First-principles data

Ti<sub>3</sub>Nb<sub>2</sub>C<sub>4</sub> [C2/m] by WC -> density of states N(E) averaged over approximately E<sub>F</sub> ± 0.2 eV 0.359 states/eV per atom
YPd<sub>2</sub>Al [P6<sub>3</sub>/mmc], under biaxial strain of +2% in the (0001) plane by WC -> density of states N(E) averaged over approximately E<sub>F</sub> ± 0.2 eV 0.564 states/eV per atom
W<sub>2</sub>Ru<sub>5</sub>Co [Amm2] by r2SCAN+rVV10 (remark: doubtful: the average over energy may be far from the value at the Fermi level itself, and can even change the other way) -> density of states N(E) averaged over approximately E<sub>F</sub> ± 0.2 eV 0.828 states/eV per atom
ScMnAu<sub>2</sub> [P4/mmm] by r²SCAN (remark: not the ground state) -> density of states N(E) averaged over approximately E<sub>F</sub> ± 0.2 eV 0.602 states/eV per atom, mean carrier speed at the Fermi energy 5.946 10⁵ m/s, spin polarisation near the Fermi level 2.48 %, maximum atom-resolved spin moment 4.222 Bohr magnetons
dimanganese boride [I4/mcm] by GGA-PBEsol -> density of states N(E) averaged over approximately E<sub>F</sub> ± 0.2 eV 0.819 states/eV per atom
FeSi [Pm-3m] by DFT-LDA (remark: doubtful: the k-mesh, or the interpolation on it, may be too coarse) -> density of states N(E) averaged over approximately E<sub>F</sub> ± 0.2 eV 0.358 states/eV per atom, mean carrier speed at the Fermi energy 1.755 10⁵ m/s
Rh<sub>2</sub>Pd<sub>3</sub> [R-3m], ε_[1-100] = -0.8%, uniaxial by r²SCAN -> density of states N(E) averaged over approximately E<sub>F</sub> ± 0.2 eV 1.680 states/eV per atom, energy difference ΔE with respect to the unstrained lattice 0.724 meV/atom, stress along the uniaxial loading direction (positive for tension) -1.798 GPa
V [Pm-3n] by HSE -> density of states N(E) averaged over approximately E<sub>F</sub> ± 0.2 eV 0.375 states/eV per atom
Ta<sub>5</sub>WMn<sub>4</sub> [P4/mmm], at p = 6 GPa by r²SCAN -> density of states N(E) averaged over approximately E<sub>F</sub> ± 0.2 eV 0.462 states/eV per atom
Au<sub>2</sub>Pt<sub>7</sub> [P-31m] by r2SCAN+SOC -> density of states N(E) averaged over approximately E<sub>F</sub> ± 0.2 eV 1.166 states/eV per atom
elemental gallium [Im-3m] by r2SCAN-L -> density of states N(E) averaged over approximately E<sub>F</sub> ± 0.2 eV 0.410 states/eV per atom, mean carrier speed at the Fermi energy 15.82 10⁵ m/s, total energy with respect to the Pa-3 structure 7.44 meV/atom
Sn<sub>5</sub>C<sub>2</sub>Si<sub>3</sub> [Imm2] by vdW-DF2 -> density of states N(E) averaged over approximately E<sub>F</sub> ± 0.2 eV 0.241 states/eV per atom
MnPtCu<sub>2</sub> [P4/mmm], at p = 2.5 GPa by PBEsol+SOC -> density of states N(E) averaged over approximately E<sub>F</sub> ± 0.2 eV 0.358 states/eV per atom, maximum atom-resolved spin moment 3.770 Bohr magnetons, largest absolute orbital contribution to an atom's magnetic moment 0.042 Bohr magnetons
PdCoO<sub>2</sub> delafossite, under +3% shear between [1-100] and [0001] by r2SCAN-L -> density of states N(E) averaged over approximately E<sub>F</sub> ± 0.2 eV 0.150 states/eV per atom
Sn2Pb7Si [Cm] by GGA-PBEsol -> density of states N(E) averaged over approximately E<sub>F</sub> ± 0.2 eV 0.218 states/eV per atom
W<sub>4</sub>Ru<sub>2</sub>CoCu [Amm2], ε_[001] = -1%, uniaxial by r²SCAN -> density of states N(E) averaged over approximately E<sub>F</sub> ± 0.2 eV 0.638 states/eV per atom, stress along the uniaxial loading direction (positive for tension) -3.205 GPa
PbHgS<sub>2</sub> [P4/mmm], in the unit cell of PbCdS<sub>2</sub> by BEEF-vdW -> density of states N(E) averaged over approximately E<sub>F</sub> ± 0.2 eV 0.237 states/eV per atom, mean carrier speed at the Fermi energy 6.258 10⁵ m/s
HfSn<sub>2</sub>S<sub>2</sub>Te<sub>2</sub>Se<sub>2</sub> [C2/m], in the unit cell of TiSn<sub>2</sub>S<sub>2</sub>Te<sub>2</sub>Se<sub>2</sub> by r2SCAN+D3(BJ) -> density of states N(E) averaged over approximately E<sub>F</sub> ± 0.2 eV 0.278 states/eV per atom
Ti4RhCo3 [P4/mmm], on the lattice of Sc4RhCo3 by GGA-PBEsol -> density of states N(E) averaged over approximately E<sub>F</sub> ± 0.2 eV 1.200 states/eV per atom, spin polarisation near the Fermi level 26.19 %, maximum atom-resolved spin moment 1.110 Bohr magnetons
Pt<sub>4</sub>Ru<sub>5</sub> [I4/mmm], in the unit cell of Ag<sub>4</sub>Ru<sub>5</sub> by mBEEF (remark: doubtful: the k-mesh, or the interpolation on it, may be too coarse) -> density of states N(E) averaged over approximately E<sub>F</sub> ± 0.2 eV 1.208 states/eV per atom
Hf<sub>2</sub>ZrSe<sub>4</sub>Te<sub>2</sub> [P-3m1], under biaxial strain of +1% in the (0001) plane by rev-vdW-DF2 -> density of states N(E) averaged over approximately E<sub>F</sub> ± 0.2 eV 0.196 states/eV per atom, energy difference ΔE with respect to the unstrained lattice 1.870 meV/atom, mean in-plane stress σ<sub>∥</sub> (positive = tensile) 1.130 GPa
TiCr5Ge2 [P-4m2], at 12 GPa by GGA-PBEsol -> density of states N(E) averaged over approximately E<sub>F</sub> ± 0.2 eV 0.634 states/eV per atom
CoFe<sub>2</sub>Si [Fm-3m] by PBEsol+SOC -> density of states N(E) averaged over approximately E<sub>F</sub> ± 0.2 eV 1.173 states/eV per atom, maximum atom-resolved spin moment 1.662 Bohr magnetons, largest absolute orbital contribution to an atom's magnetic moment 0.075 Bohr magnetons
LaEuAg<sub>2</sub>Cu<sub>2</sub>Ge<sub>4</sub> [C222] by r²SCAN -> density of states N(E) averaged over approximately E<sub>F</sub> ± 0.2 eV 0.584 states/eV per atom, spin polarisation near the Fermi level 53.30 %, Hill shear modulus 47.43 GPa, Young's modulus (Voigt–Reuss–Hill average) 120.5 GPa, maximum atom-resolved spin moment 6.822 Bohr magnetons, Poisson's ratio (Hill) 0.270
Pt<sub>2</sub>CuAl<sub>4</sub> [C2/m], in the unit cell of Ni<sub>2</sub>CuAl<sub>4</sub> by r²SCAN -> density of states N(E) averaged over approximately E<sub>F</sub> ± 0.2 eV 0.265 states/eV per atom
Zr<sub>4</sub>Pt<sub>2</sub>NiPd [Pm], under biaxial strain of +0.8% in the (001) plane by r²SCAN -> density of states N(E) averaged over approximately E<sub>F</sub> ± 0.2 eV 0.703 states/eV per atom, energy difference ΔE with respect to the unstrained lattice 1.165 meV/atom, mean in-plane stress σ<sub>∥</sub> (positive = tensile) 1.320 GPa
zirconium monosulfide [P4/nmm], ε_[100] = +2%, uniaxial by r²SCAN -> density of states N(E) averaged over approximately E<sub>F</sub> ± 0.2 eV 0.634 states/eV per atom, mean carrier speed at the Fermi energy 4.791 10⁵ m/s, energy difference ΔE with respect to the unstrained lattice 1.940 meV/atom, stress along the uniaxial loading direction (positive for tension) 1.838 GPa
TaRhCoZn [F-43m], (110)-plane biaxial strain: +3.6%, cell clamped out of plane by TM -> density of states N(E) averaged over approximately E<sub>F</sub> ± 0.2 eV 0.416 states/eV per atom, mean carrier speed at the Fermi energy 3.021 10⁵ m/s, spin polarisation near the Fermi level 91.25 %, maximum atom-resolved spin moment 1.051 Bohr magnetons
VSiGe [P3<sub>1</sub>12] by r²SCAN -> density of states N(E) averaged over approximately E<sub>F</sub> ± 0.2 eV 0.561 states/eV per atom
In2Pd6B [Fm-3m] by HSE03 -> density of states N(E) averaged over approximately E<sub>F</sub> ± 0.2 eV 0.319 states/eV per atom
CdPd<sub>2</sub>Ag [Fm-3m] by OFR2 -> density of states N(E) averaged over approximately E<sub>F</sub> ± 0.2 eV 0.250 states/eV per atom, mean carrier speed at the Fermi energy 8.324 10⁵ m/s
TaNbCo<sub>2</sub>Si<sub>4</sub> [P-4m2], in the unit cell of TaNbCo<sub>2</sub>Al<sub>4</sub> by GGA-PBEsol -> density of states N(E) averaged over approximately E<sub>F</sub> ± 0.2 eV 0.832 states/eV per atom